Formula; Symmetry; System; Theory; Result
LiMn(CO3)2; P-1; element: Li; the filling of voids (a learned potential's choice of filling); Li atoms taken up per formula unit 1
scandium niobate; I4_1/a; -; DFT (r2SCAN); volume 10.9 Å³/atom
CsZr2V3O12; R-3c; -; DFT-PBEsol; density 3.55 g/cm³
NiMnF4; P2_1/c; -; r2SCAN+U; "largest atomic moment 4.24 μB; magnetisation 0.00 T; lead of parallel spins over the best other order -23 meV per magnetic atom"